[N12] orthorhombic PtZr3 in No. 63: energy of formation = -0.55 eV/atom
[rev-vdW-DF2] tetragonal BiPd6Pb in No. 123: energy of formation = -0.13 eV/atom
[PET-OMat-S (machine-learned potential)] rhombohedral Cd3Pb2S3Se2 in No. 160: energy of formation = -0.52 eV/atom
[RPA@r2SCAN] tetragonal PdIrScB2 in No. 119: energy of formation = -0.57 eV/atom
[HSE06] Ni2AgIn2 in P3m1: energy of formation = -0.08 eV/atom
[PBEsol] monoclinic Ag3SbTe4 in No. 12: energy of formation = -0.04 eV/atom
[PBEsol] tetragonal PdTi2Sb3 in No. 115: energy of formation = -0.46 eV/atom
[LDA] trigonal OsV2 in No. 164 (remark: doubtful: it includes the strain energy of another functional's geometry): energy of formation = -0.28 eV/atom
[PBEsol] Fe3AlSiGe in P4/nmm: energy of formation = -0.38 eV/atom
[r2SCAN+D3(BJ)] Te2I in C2/m: energy of formation = -0.18 eV/atom
[SevenNet-0 (machine-learned potential)] RbNaTa2O6 in Amm2: energy of formation = -2.64 eV/atom
[MACE-MPA-0 (machine-learned potential)] La2Rh4NiAs3 in P-4m2: energy of formation = -0.87 eV/atom
[SevenNet-0+D3(BJ) (machine-learned potential)] rhombohedral Zr2ScLiO6 in No. 146: energy of formation = -3.26 eV/atom
[r²SCAN] trigonal MoTaSi3C5 in No. 156: energy of formation = -0.05 eV/atom
[MS1] triclinic ordered KInAs0.75P0.25 in No. 1 (remark: doubtful: it includes the strain energy of another functional's geometry): energy of formation = -0.45 eV/atom
[PBEsol] tetragonal VCu2AgSe4 in No. 111: energy of formation = -0.41 eV/atom
[r²SCAN] rhombohedral Ga4CdSb4S in No. 160: energy of formation = -0.33 eV/atom
[PBEsol] Ga8P3Sb5 in P3m1: energy of formation = -0.14 eV/atom
[r²SCAN] Nb3TiC2Sn2 in P3m1: energy of formation = -0.59 eV/atom
[r2SCAN+D3(BJ)] Sc4Bi2SeS in I-4m2: energy of formation = -1.36 eV/atom
[MACE-MPA-0 (machine-learned potential)] Au4InSb3 in Cmmm: energy of formation = -0.08 eV/atom
[PBEsol] tetragonal In2MgSe4 in No. 111: energy of formation = -0.71 eV/atom
[r²SCAN] trigonal ordered Hf1.5Ti0.5BiAs in No. 164, P-3m1 atomic arrangement with 50% mixed pairs: energy of formation = -0.72 eV/atom
[HSE06] rhombohedral ordered Cs0.25Rb0.75GdTe2 in No. 166: energy of formation = -1.59 eV/atom